| compound | symmetry | system | theory | EA [eV] |
|---|---|---|---|---|
| LaAgF4 | R-3m | (11-20) surface, 4.1 Å film | HSE06@PBE | 2.6 |